1. silver metasilicate in Aem2: r2SCAN meta-GGA ρ_calc 5.78 g cm⁻³, energy relative to competing phases 101 meV atom⁻¹; vs lab value: Ag2SiO3 (orthorhombic, P212121): density 6070 kg/m³
2. PdSiSe3 in Cmmm: r2SCAN+rVV10 ρ_calc 5.26 g cm⁻³, atomization energy per atom 3.90 eV per atom
3. Tb2SI2(0001) surface in R-3m: r2SCAN+rVV10 surface formation energy 0.13 J/m2
4. TiMo4Mn3 in R-3m, (10-11) surface: r2SCAN meta-GGA surface formation energy 2.31 J/m2
5. Ca3ZnCoO6 in R-3c: r2SCAN+U magnetic moment 0.09 μB/atom
6. Sr3MnO5 in P21/m: r2SCAN+U ρ_calc 5.16 g cm⁻³, energy relative to competing phases 69 meV atom⁻¹
7. Fe11O16 in R-3m: r2SCAN+U ρ_calc 4.80 g cm⁻³, energy relative to competing phases 88 meV atom⁻¹
8. Cs6GaBi3 in P21/m: r2SCAN+rVV10 bulk elastic modulus 13 GPa
9. Ca2NF in R-3m, (0001) surface: r2SCAN meta-GGA (remark: may be polar) surface formation energy 1.24 J/m2
10. SrFeSi2O6 in I4/m: r2SCAN+U ΔH_f -2.84 eV per atom
11. half-Heusler yttrium platinum bismuthide, start: HSE06: G0W0@HSE06 with spin-orbit coupling energy margin of the class assignment at the G0W0 level 0.95 eV, E_inv (G0W0, negative for inverted bands) -0.95 eV, persistent inversion energy in the single-shot GW approximation 0.00 eV
12. Li3Nb6O11 in P-3m1: r2SCAN meta-GGA (remark: the magnetic order is undecided) largest site-resolved magnetic moment 0.17 μB, magnetization 0.15 T, abs((N_↑ − N_↓)/(N_↑ + N_↓)) at E_F 95 %, ferromagnetic stabilization energy relative to the lowest competing magnetic order 0.0 meV per magnetic atom
13. titanyl nitrate in C2/c: r2SCAN+rVV10 ΔH_f -1.15 eV per atom
14. Nb2SiO5 in P-1: r2SCAN+rVV10 magnetic moment 0.00 μB/atom
15. RbDy2AlO5 in P21/c: r2SCAN meta-GGA ΔH_f -3.33 eV per atom
16. manganese telluride in P-3m1: r2SCAN+rVV10 ρ_calc 5.06 g cm⁻³, atomization energy per atom 3.53 eV per atom; vs lab value: MnTe (P63/mmc): cohesive energy 585 kJ/mol, or 3.03 eV per atom (heats of formation); MnTe (hexagonal, P63/mmc): density 6 g/cm³ (298 K)